When hcp magnesium (P6₃/mmc, hexagonal) (ε_biax = -2.4% in the (112̄0) plane, all other strains zero) is calculated with vdW-DF-cx, the elastic strain energy is 8.697 meV/atom and the ⟨σ∥⟩ (tension positive) is -2.525 GPa.
We ran PET-OMAD-S+D3(BJ) (machine-learned potential) on Ge₅SiN₈ (I4̄, tetragonal) ((100) plane strained biaxially by -4.5%) and found that its elastic strain energy is 29.78 meV/atom and its ⟨σ∥⟩ (tension positive) is -8.968 GPa.
When Ge₉Si (R3m, rhombohedral) (ε_biax = -1.5% in the (0001) plane, all other strains zero) is calculated with GFN1-xTB (tight binding), the elastic strain energy is 5.982 meV/atom and the ⟨σ∥⟩ (tension positive) is -2.747 GPa.
We ran Tersoff (force field) on alpha-cristobalite silica (-1.5% axial strain along [001] at fixed cross-section) and found that its elastic strain energy is 0.620 meV/atom and its applied uniaxial stress (σ > 0 for tension) is -0.871 GPa.
We ran DFT-PBE on a 2D slab of Bi₃SbS₃Te₃ (under an in-plane biaxial strain of +2%) and found that its elastic strain energy is 5.899 meV/atom and its avg. in-plane σ2D (tension > 0) is 1.521 N/m.
We ran PET-OMAD-S (machine-learned potential) on Sn₃GeSi₈ (Cm, monoclinic) (-1% uniaxial strain parallel to [010]) and found that its elastic strain energy is 0.725 meV/atom and its applied uniaxial stress (σ > 0 for tension) is -1.006 GPa.
We ran DFT-PBE on copper barium tin selenide (BaCu₂SnSe₄) (Ama2, orthorhombic) ((001) plane strained biaxially by -1%) and found that its elastic strain energy is 1.377 meV/atom and its ⟨σ∥⟩ (tension positive) is -0.744 GPa.
We ran MACE-MPA-0 (machine-learned potential) on magnesium zinc oxide (MgZn₆O₇) (Imm2, orthorhombic) ((001) plane strained biaxially by +2%) and found that its elastic strain energy is 2.995 meV/atom and its ⟨σ∥⟩ (tension positive) is 1.865 GPa.
We ran MACE-MPA-0 (machine-learned potential) on rhombohedral BTO (ε_biax = +2% in the (0001) plane, all other strains zero) and found that its elastic strain energy is 9.116 meV/atom and its ⟨σ∥⟩ (tension positive) is 5.070 GPa.
We ran PET-MAD-S 1.6 (machine-learned potential) on a 2D slab of GeSb₂S₄ (under an in-plane biaxial strain of +0.5%) and found that its elastic strain energy is 0.242 meV/atom and its avg. in-plane σ2D (tension > 0) is 0.414 N/m.
We ran revPBE+D3(BJ) on GeSn5N8 (Pm) (+1% biaxial strain in the (001) plane) (remark: doubtful: it includes the strain energy of another functional's geometry) and found that its elastic strain energy is 5.189 meV/atom.
When the Cu-Co compound CuCo₃ (P6̄m2, hexagonal) (shear strain of +1.12% between the [11̄00] and [0001] directions) is calculated with MACE-MPA-0 (machine-learned potential), the elastic strain energy is 0.265 meV/atom and the shear stress is 0.676 GPa.